Simulation summary

| Compound | Symmetry | System | Theory | Remark | Result |
|---|---|---|---|---|---|
| Sr2Pt3Ga4Sn | #115 | K(Sr), substituted fraction x = 1/8 | PBEsol | - | electronic density of states near the Fermi level (within about 0.4 eV) 0.459 states/eV per atom |
| Ag5Cu3 | #99 | Fe(Cu) (site 1 of 3), substituted fraction x = 1/12 | r2SCAN+rVV10 | doubtful: it includes the strain energy of another functional's geometry | energy of substitution 0.82 eV |
| Ge3ZnO4 | #6 | - | HSE06 | - | calculated Eg 1.94 eV |
| Ta6RhNi | #200 | - | MS-B86bl | - | calculated Eg 0.00 eV |
| Ta2NbSe3 | #155 | - | r2SCAN | - | elastic Debye temperature θD 349.9 K |
| HfCo2P2 | P-3m1 | - | r2SCAN | - | a 3.648 angstrom; cell length c 5.931 angstrom; crystal density 8.702 g/cm³; mean nearest-neighbour (NN) spacing 2.266 angstrom; minimum nearest-neighbour distance 2.170 angstrom |
| TiMo3Te8 | Pmm2 | Bi substituting for Te (site 3 of 4), 1 in 16 | r2SCAN | doubtful: it includes the strain energy of another functional's geometry | energy of substitution 1.32 eV |
| LuCoH3 | Cmcm | - | MACE-MPA-0 (machine-learned potential) | - | G_VRH 70.53 GPa; Young's modulus (Voigt–Reuss–Hill average) 176.6 GPa; Poisson's ratio (Voigt–Reuss–Hill average) 0.252; isotropic aggregate VP 4.788 km/s; transverse wave speed cT in a polycrystalline solid 2.756 km/s; elastic Debye temperature θD 446.9 K |